{"formula": "α-cristobalite SiO2(101) surface with 2.4 OSi(CH3)3 and 2.4 OH groups per nm²", "case": "reacted XeF2 (split into Xe (with no bond to the surface), F (on Si) and CH3F (with CH3 from the slab, with no bond to the surface)), areal coverage of 0.61 per square nanometer", "xc": "r2SCAN on r2SCAN+rVV10 geometries", "remark": "one of several forms of this termination; other products may be lower", "vacuum level with the adsorbate relative to that of the adsorbate-free surface [eV]": 0.03}